Crystal, Method, Remark, ΔE_rxn (species adsorbed separately) [eV]
*CH3CCH → *CH2CCH + *H over Rh(100), r2SCAN+rVV10//rev-vdW-DF2, not checked against measurements, -0.07